First-principles data

GGA-PBEsol gives TiTa2Al2 in P4/mbm, no. 127 a density of electronic states g(E) within roughly 0.2 eV on either side of the Fermi level of 0.669 states/eV per atom, a Hill shear modulus of 104.2 GPa, an E_Hill of 257.2 GPa, an elastic tensor component C11 of 285.1 GPa, an elastic tensor component C12 of 72.25 GPa and an elastic tensor component C13 of 125.7 GPa.